Computed values

| Compound | Symmetry | Theory | Remark | top zone-centre optical mode [cm^-1] |
|---|---|---|---|---|
| TaMo2Si3C6 | No. 156 | PET-OMat-S (machine-learned potential) | without LO-TO splitting | 753 |